Computed values

Task: estimate the PBEsol ΔSCF on r2SCAN+rVV10 geometries result for a surface Ru atom (bonded to 6 Al and 4 Ru, and to O of the adsorbate; level with the adsorbate-free surface's top heavy atom) beside intact adsorbed CF3COOH on bare RuAl (110) substrate (surface coverage 1.00 nm⁻²) (remark: its lab check passed, but had no case like this).
Answer: core-level Ru 3d5/2 binding-energy shift (relative to the substrate's own line) 0.00 eV

Q: What does r2SCAN ΔSCF on r2SCAN+rVV10 geometries give for a Ru atom (bonded to 9 C, and to Si of the surface) of intact adsorbed RuCp2 on bare Si(100), with buckled dimers (p(2×2)) (coverage 0.85 per nm²) (remark: not checked against measurements; partly dissociated, with a bond stretched by over 18%; less sure for a transition metal in a compound)?
A: The core-level Ru 3d5/2 binding-energy shift (relative to Ru bonded to 10 C in gaseous RuCp2) is 0.04 eV, the initial-state part of the Ru 3d5/2 shift (relative to Ru bonded to 10 C in gaseous RuCp2) is 1.94 eV and the final-state (screening) part of the Ru 3d5/2 shift (relative to Ru bonded to 10 C in gaseous RuCp2) is -1.90 eV.

Task: estimate the r2SCAN ΔSCF on r2SCAN+rVV10 geometries result for a Ru atom (in C8H8O2Ru; bonded to 6 C, and to N of the surface) of the adsorbed product of the step Ru(chd)(CO)3 → Ru(chd)(CO)2* + CO (chd = 1,3-cyclohexadiene) on NH2/NH-terminated β-Si3N4(0001) with 6.0 NH2 nm⁻² and 6.0 NH nm⁻² (surface coverage 0.67 nm⁻²) (remark: not checked against measurements; the product may have lower forms; less sure for a transition metal in a compound).
Answer: core-level Ru 3d5/2 binding-energy shift (relative to Ru bonded to 7 C in gaseous Ru(chd)(CO)3) -2.41 eV, initial-state part of the Ru 3d5/2 shift (relative to Ru bonded to 7 C in gaseous Ru(chd)(CO)3) -1.61 eV and final-state (screening) part of the Ru 3d5/2 shift (relative to Ru bonded to 7 C in gaseous Ru(chd)(CO)3) -0.80 eV

Task: estimate the r2SCAN ΔSCF on r2SCAN+rVV10 geometries result for a Ru atom (in O2Ru; bonded to 2 O, and to 2 Ru of the surface) of reacted RuO4 (split into O2Ru (on Ru) and 2 × O (on Ru)) on Ru(0001)-(2×2) with 0.25 ML of O in hcp sites (surface coverage 0.99 nm⁻²) (remark: not checked against measurements; other products may be lower; less sure for a transition metal in a compound).
Answer: core-level Ru 3d5/2 binding-energy shift (relative to Ru bonded to 4 O in gaseous RuO4, after adding the adsorbate-free surface's work function) -9.20 eV, initial-state part of the Ru 3d5/2 shift (relative to Ru bonded to 4 O in gaseous RuO4, after adding the adsorbate-free surface's work function) -4.95 eV and final-state (screening) part of the Ru 3d5/2 shift (relative to Ru bonded to 4 O in gaseous RuO4, after adding the adsorbate-free surface's work function) -4.25 eV

Q: What does PBEsol ΔSCF on r2SCAN+rVV10 geometries give for a Ru atom (bonded to 10 C) of intact adsorbed Ru(EtCp)2 on bare monoclinic ZrO2(-111) (coverage 0.75 per nm²) (remark: not checked against measurements; less sure for a transition metal in a compound)?
A: The core-level Ru 3d5/2 binding-energy shift (relative to Ru bonded to 10 C in gaseous Ru(EtCp)2) is 0.04 eV.

Task: estimate the PBEsol ΔSCF on r2SCAN+rVV10 geometries result for a Ru atom (bonded to 7 C, and to W of the surface) of intact adsorbed tricarbonyl(2,3-dimethylbutadiene)ruthenium on uncovered (110) face of tungsten (surface coverage 0.88 nm⁻²) (remark: not checked against measurements; at best metastable, as a reacted form is lower; less sure for a transition metal in a compound).
Answer: core-level Ru 3d5/2 binding-energy shift (relative to Ru bonded to 7 C in gaseous Ru(dmbd)(CO)3, after adding the adsorbate-free surface's work function) -1.65 eV

Task: estimate the r2SCAN ΔSCF on r2SCAN+rVV10 geometries result for a Ru atom (bonded to 8 C) of gaseous dicarbonyl(cyclopentadienyl)(ethyl)ruthenium (RuCpEt(CO)2) (isolated, in vacuum) (remark: its lab check passed, but lacked some of these elements; less sure for a transition metal in a compound).
Answer: core-level Ru 3d5/2 binding-energy shift (relative to Ru bonded to 10 C in gaseous RuCp2) 1.51 eV, initial-state part of the Ru 3d5/2 shift (relative to Ru bonded to 10 C in gaseous RuCp2) 1.57 eV and final-state (screening) part of the Ru 3d5/2 shift (relative to Ru bonded to 10 C in gaseous RuCp2) -0.06 eV

Task: estimate the r2SCAN ΔSCF on r2SCAN+rVV10 geometries result for a Ru atom (in C7H9Ru; bonded to 5 C, and to 3 O of the surface) of the adsorbed product of the step O-H* + Ru(EtCp)2 → O-Ru(EtCp)* + EtCpH on hydroxylated (0001) surface of α-Al2O3 with a bridging OH density of 15.3 nm⁻² (surface coverage 0.73 nm⁻²) (remark: not checked against measurements; the product may have lower forms; less sure for a transition metal in a compound).
Answer: core-level Ru 3d5/2 binding-energy shift (relative to Ru bonded to 10 C in gaseous Ru(EtCp)2) -1.14 eV, initial-state part of the Ru 3d5/2 shift (relative to Ru bonded to 10 C in gaseous Ru(EtCp)2) -0.69 eV and final-state (screening) part of the Ru 3d5/2 shift (relative to Ru bonded to 10 C in gaseous Ru(EtCp)2) -0.45 eV

Task: estimate the PBEsol ΔSCF on r2SCAN+rVV10 geometries result for a Ru atom (bonded to 7 C, and to 3 Rh of the surface) of intact adsorbed Ru(EtCp)2 on uncovered (111) face of rhodium (surface coverage 1.01 nm⁻²) (remark: not checked against measurements; partly dissociated, with a bond stretched by over 18%; less sure for a transition metal in a compound).
Answer: core-level Ru 3d5/2 binding-energy shift (relative to Ru bonded to 10 C in gaseous Ru(EtCp)2, after adding the adsorbate-free surface's work function) -0.28 eV